First-principles data

Within r2SCAN, neutral antisite Be on the Nb sublattice (BeNb) in Be12 Nb1 (I4/mmm, tetragonal) (Nb-rich limit, 52-atom supercell) is found to have a formation energy of 3.7 eV.
The (100) facet of Ca1 O6 Sr1 Ti2 (I-42m, tetragonal) (t<sub>film</sub> = 5.4 Å) was studied in PBEsol, where its surface energy equals 0.9 J/m².